atomic I adsorbed on Si-terminated CoSi2(111) precovered with 5.4 Co per nm² (1.12 nm² cell) was studied in rev-vdW-DF2, where its shortest interfacial I–Co bond, adsorbate I to surface Co equals 2.69 Å.